{"compound": "zirconium titanium nitride ZrTi₅N₆", "space_group": "P4/mmm", "system": "neutral nitrogen-site vacancy (V_N) (site 2 of 4), 48-atom simulation cell, with respect to the elemental phases", "method": "r2SCAN+SOC", "remark": "doubtful: it includes the strain energy of another functional's geometry", "formation energy [eV]": 3.26}
{"compound": "zinc blende BeSe", "system": "cobalt dopant on a beryllium site (Co_Be), 1 out of 16", "method": "DFT (r2SCAN)", "net μ_spin per cell [μB]": 2.999, "largest atomic spin magnetic moment [μB]": 2.390}
{"compound": "W-Pt-Au compound WPtAu", "space_group": "P4/nmm", "system": "(100) surface, film thickness 9.7 Å", "method": "DFT (r2SCAN)", "electron work function [eV]": 4.77}
{"compound": "Ba-Ca-Pd compound BaCa₃Pd", "space_group": "P6₃/mmc", "method": "PET-MAD-S 1.6 (machine-learned potential)", "c44 [GPa]": 10.05, "νH": 0.258, "polycrystalline longitudinal elastic wave velocity vl [km s⁻¹]": 3.225, "transverse elastic wave velocity in the polycrystal [km s⁻¹]": 1.841, "ΘD (elastic) [K]": 178.4}
{"compound": "Zn₄CdSeTe₄", "space_group": "R3m", "method": "hybrid DFT (HSE06)", "calculated direct gap Eg,dir [eV]": 1.250}
{"compound": "Ca-Cu-Zn-Al compound CaCuZnAl", "space_group": "R3m", "system": "neutral copper-site vacancy (V_Cu), 32-site supercell", "method": "HISS", "density of states within about 0.4 eV of the Fermi energy [states/eV per atom]": 0.317}
{"compound": "Sr₂NF", "system": "thin (001)-oriented layer, slab thickness of about 13 Å", "method": "DFT (r2SCAN)", "CBM depth below vacuum [eV]": 1.32}
{"compound": "WIr2Ga", "space_group": "P4/mmm", "system": "(110) surface, 10.0 Å film", "method": "r2SCAN+SOC", "electron work function [eV]": 4.78}
{"compound": "hafnium tin selenide Hf₂SnSe₆", "system": "isolated sheet", "method": "hybrid DFT (HSE06)", "ionization potential [eV]": 6.41}
{"compound": "Mn-Fe-Ni compound MnFe₃Ni₈", "space_group": "Fmmm", "method": "DFT (r2SCAN)", "magnetic moment per atom [Bohr magnetons per atom]": 1.52}
{"compound": "SrAgIn2Sn", "space_group": "I4mm", "system": "neutral Sn-on-In antisite, 25-atom cell, from the pure elements", "method": "DFT-PBEsol", "formation energy [eV]": 0.16}
{"compound": "CoPS", "space_group": "Pmn2₁", "system": "neutral antisite sulfur on the phosphorus sublattice (S_P), 24-site supercell", "method": "r2SCAN+rVV10", "net μ_spin per cell [μB]": 0.953, "largest atomic spin magnetic moment [μB]": 0.426}
{"compound": "Ti-In-Bi compound Ti₆InBi", "space_group": "Amm2", "system": "neutral antisite titanium on the indium sublattice (Ti_In), 32-site supercell", "method": "HISS", "density of states within about 0.4 eV of the Fermi energy [states/eV per atom]": 0.728}
{"compound": "Zr3VCo2", "space_group": "Fmm2", "method": "r2SCAN-L", "remark": "doubtful: it includes the strain energy of another functional's geometry", "alloy formation enthalpy from the I4/mcm parent compounds V₂Co and Zr₂Co [meV atom⁻¹]": 94.37}
{"compound": "BeCdGe2As4", "space_group": "I-4", "system": "Bi substituting for Cd, 1 in 5", "method": "hybrid DFT (HSE06)", "calculated gap between the highest occupied and lowest unoccupied levels [eV]": 0.000}
{"compound": "chalcopyrite CuBSe2", "space_group": "I-42d", "system": "Zr substituting for Cu, 1 in 8", "method": "DFT (LDA)", "net μ_spin per cell [μB]": 1.074, "largest atomic spin magnetic moment [μB]": 0.434}
{"compound": "clinopyroxene MnGeO₃", "method": "hybrid DFT (HSE06)", "remark": "not the ground state", "shortest interatomic distance [Å]": 1.714}
{"compound": "indium aluminum phosphide In₃Al₅P₈", "space_group": "R3m", "system": "titanium dopant on an aluminum site (Ti_Al) (site 4 of 5), 1 out of 20", "method": "hybrid DFT (HSE06)", "net μ_spin per cell [μB]": 1, "largest atomic spin magnetic moment [μB]": 0.851}
{"compound": "KN3", "space_group": "R-3m", "method": "optB88-vdW", "c44 [GPa]": -1.84}
{"compound": "RbBS₂", "space_group": "R-3c", "system": "(10-11) surface, film thickness 11.2 Å", "method": "DFT-PBEsol", "ionization potential [eV]": 5.04}
{"compound": "Zr-Co-Pd compound Zr₄CoPd", "space_group": "P4/mcc", "system": "neutral antisite zirconium on the palladium sublattice (Zr_Pd), 24-site supercell", "method": "DFT (r2SCAN)", "density of states within about 0.4 eV of the Fermi energy [states/eV per atom]": 1.124}
{"compound": "zirconium titanium manganese sulfide Zr₂TiMnS₆", "space_group": "R3", "system": "neutral antisite manganese on the zirconium sublattice (Mn_Zr) (site 1 of 2), 30-site supercell", "method": "PBEsol+DMFT", "maximum long-time d-shell magnetic moment in the paramagnetic phase [μB]": 4.231, "largest instantaneous d-electron local moment [μB]": 4.306}
{"compound": "In4Se3S", "space_group": "Pm", "system": "neutral S vacancy, 32-atom cell", "method": "GW (G0W0@r2SCAN)", "calculated maximum gap around the Fermi energy [eV]": 1.249, "calculated gap between the highest occupied and lowest unoccupied levels [eV]": 1.249}
{"compound": "MnAu6Ag2", "space_group": "C2/m", "system": "(100) surface, 8.6 Å film", "method": "PBEsol+DMFT", "maximum long-time d-shell magnetic moment in the paramagnetic phase [μB]": 4.018, "largest instantaneous d-electron local moment [μB]": 4.089}
{"compound": "Rh-Co-Pt compound Rh₆CoPt₂", "space_group": "C2/m", "method": "MACE-MPA-0 (machine-learned potential)", "Voigt–Reuss–Hill shear modulus [GPa]": 128.5, "VRH-averaged elastic modulus E [GPa]": 332.0, "νH": 0.292, "polycrystalline longitudinal elastic wave velocity vl [km s⁻¹]": 5.622, "transverse elastic wave velocity in the polycrystal [km s⁻¹]": 3.047, "ΘD (elastic) [K]": 417.8}
{"compound": "CsScMnBr6", "space_group": "P312", "system": "(11-20) surface, 3.4 Å film", "method": "HISS", "magnetic moment per atom [Bohr magnetons per atom]": 0.56}
{"compound": "ZrNbO4F", "space_group": "P2221", "system": "Cl substituting for O (next to 1 Nb), 1 in 16", "method": "DFT-PBEsol", "remark": "doubtful", "calculated maximum gap around the Fermi energy [eV]": 2.529}
{"compound": "V₂CGe", "space_group": "R3m", "method": "DFT-PBEsol", "c13 [GPa]": 145.7, "c33 [GPa]": 332.0, "c44 [GPa]": 153.0, "νH": 0.258, "polycrystalline longitudinal elastic wave velocity vl [km s⁻¹]": 7.293, "transverse elastic wave velocity in the polycrystal [km s⁻¹]": 4.164}
{"compound": "Nb4MoS10", "space_group": "R3m", "system": "neutral Nb vacancy (site 4 of 4), 45-atom cell, from the pure elements", "method": "vdW-DF3-opt1", "remark": "doubtful: it includes the strain energy of another functional's geometry", "formation energy [eV]": 5.54}
{"compound": "TaZn2", "space_group": "P63/mmc", "system": "Li substituting for Zn (6-fold site), 1 in 24", "method": "hybrid DFT (HSE06)", "density of states within about 0.4 eV of the Fermi energy [states/eV per atom]": 0.471}
{"compound": "stannite-type HgCu₂SiTe₄", "system": "gold dopant on a copper site (Au_Cu), 1 out of 8", "method": "DFT-PBEsol", "calculated gap between the highest occupied and lowest unoccupied levels [eV]": 0.000}
{"compound": "Ni-Ag-Bi compound NiAgBi₂", "space_group": "P-3m1", "method": "hybrid DFT (HSE06)", "calculated band-gap energy [eV]": 0.00}